DFT results

perovskite-structured KTaO$_3$, (001) layer biaxially strained by -3%, P4mm space group, pseudocubic a axis no longer than b; PBEsol on r2SCAN+rVV10 geometries (remark: not checked against measurements; functionals give different space groups); mean Z*$_{aa}$(K): 1.16 e; mean potassium dynamical effective charge along the b axis: 1.16 e; average Born effective charge of K along the c axis: 1.18 e; mean Z*$_{aa}$(Ta): 8.37 e; mean tantalum dynamical effective charge along the b axis: 8.37 e; average Born effective charge of Ta along the c axis: 6.51 e